At the AFQMC level, RbAlO$_{2}$ (I-42d, tetragonal) shows a cohesive energy of 5.306 eV/atom.